α-Al2O3 (R-3c), interstitial Fe, charge -1, spin 1/2, about C1 symmetry, nucleus: Al with 6 O at 1.84 to 1.98 Å and 1 Fe at 2.26 Å, 2.26 Å from the atom with the most spin by r2SCAN on HSE06 geometries (remark: this charge is never the stable one; the isotropic part lacks core polarization) → isotropic ²⁷Al hyperfine coupling a -24.5 MHz, axial ²⁷Al hyperfine coupling b (A∥ = a + 2b) 1.54 MHz
wurtzite aluminum nitride, Cl-for-N substitution, charge +1, spin 1/2, about Cs symmetry, nucleus: Al with 4 N at 1.86 to 1.90 Å, 4.91 Å from the atom with the most spin, mean of 2 alike by r2SCAN on HSE06 geometries (remark: the isotropic part lacks core polarization) → isotropic ²⁷Al hyperfine coupling a 37.5 MHz, axial ²⁷Al hyperfine coupling b (A∥ = a + 2b) 1.59 MHz